Calculated properties

| compound | symmetry | case | method | remark | result |
|---|---|---|---|---|---|
| Zr₆VNiO₂ | Amm2, no. 38 | - | r2SCAN | - | computed band gap 0.00 eV |
| PNF₂ | Cmc2₁, no. 36 | Mo(P) defect, 1 in 8 | HSE06+D3(BJ) | - | computed gap between filled and empty levels 2.280 eV; net spin moment of the cell 1 μB; largest spin moment on one atom 0.806 μB |
| Zn₃Cd₅Hg₂Se₂Te₈ | Pm, no. 6 | - | BEEF-vdW | doubtful: it includes the strain energy of another functional's geometry | energy of formation -0.35 eV/atom |
| Ti3MoC3N | Cm | - | PBEsol | - | volume 9.8 Å³/atom |
| Cd₂InSbO₆ | R3, no. 146 | Al(Cd) defect (3-fold site), 1 in 6 | mBEEF | - | computed widest gap near the Fermi level 1.100 eV; computed gap between filled and empty levels 0.000 eV |
| Sn2Pt2S5Se3 | P3m1 | - | HSE06+D3 | - | lattice constant a 3.645 Å; lattice constant c 22.74 Å |
| HfMo₃Se₂Te₆ | P3m1, no. 156 | Sb(Te) defect (site 6 of 6), 1 in 24 | PET-OMat-S (machine-learned potential) | doubtful: it includes the strain energy of another functional's geometry | substitution energy 0.87 eV |
| BaSr₃Pd | I4mm, no. 107 | - | PBEsol | - | energy of formation -0.27 eV/atom |
| PbSn2S2Se | Cmc21 | - | r2SCAN | - | mean electron mass 0.34 m_e |
| ScHfRuCo | F4̄3m, no. 216 | - | MACE-MPA-0 (machine-learned potential) | - | longitudinal speed of sound in a polycrystal 5.096 km/s; transverse speed of sound in a polycrystal 2.775 km/s; elastic Debye temperature 364.9 K |
| CaPd2Sb | Pnma | Ta substituting for Ca, 1 in 8 | OFR2 | doubtful: it includes the strain energy of another functional's geometry | substitution energy 2.90 eV |
| BaTiNiAs₂ | I4̄m2, no. 119 | Ni(Ti)[0] defect, 25-atom cell | LDA | doubtful | net spin moment of the cell 0.309 μB; largest spin moment on one atom 0.068 μB |
| Pt4Ag5 | I4/mmm | (100) surface, 8.5 Å film | TM | - | density of states within about 0.2 eV of the Fermi level 0.722 states/eV per atom |
| In₃Ga₃AlAs₇ | P1, no. 1 | As(In)[0] defect (site 2 of 3), 28-atom cell, from the pure elements | PBEsol | - | defect formation energy 1.58 eV |
| TaWMo₂ | P4/mmm, no. 123 | - | EAM (force field) | - | lowest optical phonon at the zone centre (negative if imaginary) 112.0 cm⁻¹ |
| Sn₂Te₅ | C2/m, no. 12 | (100) slab, 11.7 Å film | LDA | - | electron affinity 4.02 eV |